Calculated properties

PBEsol gives Sc2Se3(010) surface (space group P2_1/m) (5.7 Å thick film) an electron affinity (EA) of 4.27 eV.

r2SCAN predicts that L12 AuAg3 has a V/N of 17.3 Å³/atom.

HSE12s+SOC predicts that TaCuGe(001) surface (space group Pnma) (7.4 Å thick film) has a density of states within about 0.2 eV of the Fermi energy of 0.398 states/eV per atom.

LDA predicts that a neutral As vacancy (site 2 of 2) in Ga6AlP5As2 (space group Cm) (42-atom cell) (remark: doubtful) has a net spin magnetization integrated over the cell of 0.058 μB and a largest local spin magnetic moment μ_spin of 0.015 μB.

rSCAN gives ordered Cu2Sn0.5Si0.5S3 (space group Cm) (remark: doubtful: it includes the strain energy of another functional's geometry) a ΔE_f of -0.49 eV atom⁻¹.

r2SCAN gives a (010) film of PtPd4Bi (about 8 Å thick (on the ordered crystal's own axes), with Ni for the outermost Pd) a density of states within about 0.2 eV of the Fermi energy of 0.833 states/eV per atom, a spin polarization near the Fermi level of -39.27 % and a largest local spin magnetic moment μ_spin of 0.809 μB.

r2SCAN gives Sr3Ca5LuAs6 (space group P31m) (middle one of the dopant pairs) a cell parameter a of 8.234 Å, a c-axis lattice parameter of 15.34 Å and a shortest Lu···Lu pair distance d_min of 4.754 Å.

revTPSS gives Hf2ZrTiSi8 (space group C222) a density of states within about 0.4 eV of the Fermi energy of 0.342 states/eV per atom.

r2SCAN+SOC predicts that Ta6VC7 (space group R-3m) has a density of states within about 0.4 eV of the Fermi energy of 0.343 states/eV per atom.

r2SCAN predicts that a neutral Li-site vacancy (next to 4 Li and 4 Sb) in Li2PdSb (space group F-43m) (32-site supercell, all Δμ = 0 relative to the elemental phases) has an E_f of 0.98 eV.

vdW-DF2 gives Ga replacing Zn in Ti3WZn2 (space group P4/mmm) (1 out of 8) (remark: doubtful: it includes the strain energy of another functional's geometry) a substitutional energy of -0.24 eV.

HSE06 gives Li3SmBi2 (space group P-3m1) a computed energy band gap of 0.00 eV.

SCAN+rVV10 gives SrMgPt2Zn (space group I-4m2) a density of states within about 0.4 eV of the Fermi energy of 0.337 states/eV per atom.

PET-OMat-S (machine-learned potential) predicts that Ti3Pt2NiAl3 (space group P-62m) has a ΔE_f of -0.80 eV atom⁻¹.

MACE-MPA-0 (machine-learned potential) predicts that TiTcCoSn (space group F-43m) has a lowest optical phonon frequency at Γ (imaginary shown as negative) of 206.3 1/cm.

PBEsol predicts that Mn replacing Sn in Fe3Sn (space group P6_3/mmc) (1 out of 6) has a cell parameter a of 5.306 Å, a c-axis lattice parameter of 4.246 Å, a ⟨d_NN⟩ (dopant site, 12-fold coordination) of 2.629 Å and a change in cell volume per atom of -1.865 %.